Calculated properties

| formula | symmetry | method | result |
|---|---|---|---|
| KPtSi | No. 129 | r²SCAN | calculated density 5.97 g/cm3; decomposition energy ΔEd (compound minus competing phases) 96 meV per atom; E_coh per atom 4.23 eV/atom; total density of states (TDOS) at EF 0.30 per eV per atom |
| Pb₂Si₂PoO₈ | No. 166 | r2SCAN+rVV10 | calculated density 7.77 g/cm3; decomposition energy ΔEd (compound minus competing phases) 107 meV per atom; E_coh per atom 5.17 eV/atom |
| Zn(ClO₂)₂ | No. 2 | r²SCAN | calculated density 3.37 g/cm3; decomposition energy ΔEd (compound minus competing phases) 350 meV per atom; E_coh per atom 2.46 eV/atom |
| LaPtSb | No. 186 | r²SCAN | calculated density 9.90 g/cm3; decomposition energy ΔEd (compound minus competing phases) -98 meV per atom; E_coh per atom 5.39 eV/atom; total density of states (TDOS) at EF 0.20 per eV per atom |